DFT results

Formula  Space group  Theory  Result
Cs3Au3Ga  C2/m  DFT-r2SCAN  ρλ figure of merit along the worst transport axis 127 ×10⁻¹⁶ Ω m²
Zr2Ru5Si3  Cmc21  DFT-r2SCAN  ρλ figure of merit along the worst transport axis 48.4 ×10⁻¹⁶ Ω m²
Zn$_7$Rh$_4$La$_3$  #12  DFT-r2SCAN  ρλ figure of merit along the worst transport axis 41.0 ×10⁻¹⁶ Ω m²
Ga$_2$Cd$_3$AgY$_3$  #189  DFT-r2SCAN  ρλ figure of merit along the worst transport axis 52.8 ×10⁻¹⁶ Ω m²
Au$_2$Y$_2$GeSi  #156  DFT-r2SCAN  ρλ figure of merit along the worst transport axis 67.9 ×10⁻¹⁶ Ω m²
GaMg$_2$Sr$_2$  #15  DFT-r2SCAN  ρλ figure of merit along the worst transport axis 50.9 ×10⁻¹⁶ Ω m²
VMo4Cr  P4/mmm  DFT-r2SCAN  ρλ figure of merit along the worst transport axis 7.52 ×10⁻¹⁶ Ω m²
RuMgCa$_2$O$_6$  #12  DFT-r2SCAN  ρλ figure of merit along the worst transport axis 38.5 ×10⁻¹⁶ Ω m²; charge-current spin polarization P$_j$ 100 %
Sr2BiZrO6  P21/c  DFT-r2SCAN  ρλ figure of merit along the worst transport axis 33.0 ×10⁻¹⁶ Ω m²
Sc$_2$AsSe  #194  DFT-r2SCAN  ρλ figure of merit along the worst transport axis 47.9 ×10⁻¹⁶ Ω m²
CuBa$_2$AsP  #36  r2SCAN+rVV10  ρλ figure of merit along the worst transport axis 222 ×10⁻¹⁶ Ω m²
Ni9InSb2  P4/mmm  DFT-r2SCAN  ρλ figure of merit along the worst transport axis 34.8 ×10⁻¹⁶ Ω m²